HSE06 hybrid DFT gives tetragonal MnNi₃Pt in I4mm (lattice parameters set to MnNi₃Co values) a density of states within about 0.2 eV of the Fermi level of 0.226 states/eV per atom, a spin polarisation near the Fermi level of -12.66 % and a largest spin moment on one atom of 3.798 μB.